PBEsol gives a (110)-oriented surface of AlMn2W (#225) (thickness t = 8.3 Å) a computed band gap Eg of 0.0 eV.

PET-MAD-S 1.6 (machine-learned potential) gives Pt10SeS7 (P1) a volume per atom of 17 Å3/atom.

HSE06 predicts that the (100) surface of MgAg2SiTe4 (I-42m) (9.4 Å film) (remark: doubtful: the cells may differ in a second way, such as a distortion that only some of them made, so their differences needn't come from the stated change) has a conduction band minimum below the vacuum level of 4.3 eV.

HSE06 predicts that the neutral tantalum vacancy in Mo2TaTi (#123) (32-atom cell, chemical potentials of the pure elements) (remark: doubtful: it includes the strain energy of another functional's geometry) has a formation enthalpy of 3.5 eV.

LDA gives Nb2Sn2PtS10 (#8) (remark: doubtful: it includes the strain energy of another functional's geometry) a ΔEf of -0.8 eV atom⁻¹.

HSE06 predicts that a (100)-oriented surface of Rh2LaSi2N (#139) (thickness t = 4.0 Å) has a computed band gap Eg of 0.0 eV.

HSE06 predicts that AgCsO (#139) has a computed band gap Eg of 2.7 eV.

r2SCAN predicts that the (101) surface of Ge2Si (I41/amd) (7.7 Å film, hydrogen-capped) has a z_max − z_min of the non-H nuclei in the slab of 6.652 angstrom and a minimum pair distance r_min (H atoms omitted) of 2.385 angstrom.

HSE06 gives SnCd2Cu2Ag2GeSe8 (#5) (remark: doubtful: it includes the strain energy of another functional's geometry) a mixing enthalpy with respect to I-4 AgCuCdGeSe4 and I-4 AgCuCdSnSe4 of 2.958 meV per atom.

HSE06 gives the neutral scandium self-interstitial in Zr6HfSc (#38) (32-atom supercell) a density of states N(E) averaged over approximately EF ± 0.4 eV of 0.712 states/eV per atom.

PBEsol gives a (010)-oriented surface of HgCd4S3Se2 (#160) (thickness t = 8.4 Å) an ionization potential (IP) of 5.8 eV.

HSE06 predicts that a substitutional rhodium impurity at the strontium site in infinite-layer CuSrO2 (#123) (substituted fraction x = 1/8) has a density of states N(E) averaged over approximately EF ± 0.4 eV of 0.146 states/eV per atom.

HSE06 gives B3AlNAs2P (Amm2) a computed band gap Eg of 0.5 eV.

HSE06 gives Ta2Hf2Se2TeS5 (#8) (remark: doubtful: it includes the strain energy of another functional's geometry) a ΔEf of -1.2 eV atom⁻¹.

PBEsol predicts that a substitutional aluminum impurity at the zinc site in ZnMn4N3 (#194) (16.7% Al doping) has a unit-cell edge length a of 2.814 angstrom, a length of lattice vector c of 21.89 angstrom, a mean dopant-site bond length (CN = 12) of 2.727 angstrom and a relative change in volume per atom of -0.032 %.

r2SCAN gives a substitutional bismuth impurity at the tin site (site 1 of 3) in Sn7Ir5 (#107) (substituted fraction x = 1/21) a unit-cell edge length a of 8.590 angstrom, a length of lattice vector c of 6.524 angstrom, a mean dopant-site bond length (CN = 5) of 2.766 angstrom and a relative change in volume per atom of 0.625 %.

r2SCAN gives a (100)-oriented surface of Bi2SnBa2 (#127) (thickness t = 12.6 Å) (remark: doubtful) a work function of 2.8 eV.

PBEsol gives AuRuLa4 (#15) a Debye temperature from elastic constants of 143.5 K.

HSE06 gives neutral antisite gallium on the indium sublattice (site 4 of 4) in Al3GaIn4N8 (#6) (32-atom cell, chemical potentials of the pure elements) (remark: doubtful: it includes the strain energy of another functional's geometry) a formation enthalpy of -1.4 eV.

r2SCAN predicts that Al2Ga4Ca3 (#12) has a density of states N(E) averaged over approximately EF ± 0.2 eV of 0.342 states/eV per atom.

r2SCAN+D3(BJ) gives Nb3VS10 (Pm) a volume per atom of 27 Å3/atom.

vdW-DF2 predicts that MnAgIn2S4 (I-42m) (remark: doubtful: it includes the strain energy of another functional's geometry) has a ΔEf of -0.6 eV atom⁻¹.

PBEsol predicts that a (100)-oriented surface of VTiAs (#129) (thickness t = 8.9 Å) has a work function of 4.0 eV.

PBEsol gives Pd4MgBa2Sb3 (#115) a density of states N(E) averaged over approximately EF ± 0.4 eV of 0.465 states/eV per atom.